crystal, case, theory, remark, oxygen-17 quadrupolar coupling C_Q [MHz], ηQ
amorphous InGaZnO4 (a-InGaZnO4), "O atom (neighbours Zn at 1.89 Å (which has 4 O), Ga at 1.89 Å (5 O), In at 2.20 Å (6 O), In at 2.49 Å (5 O); 3.98 Å from the defect) at an O vacancy holding one H (charge +1; as H on metal; the missing O was bonded to 3 In and 1 Zn; nearest metals Zn at 2.1 Å, In at 2.1 Å, In at 2.6 Å, In at 2.8 Å and Ga at 3.0 Å)", DFT-r2SCAN, such values missed their lab check; a learned potential made the glass; the structure isn't a minimum in HSE06, -2.90, 0.68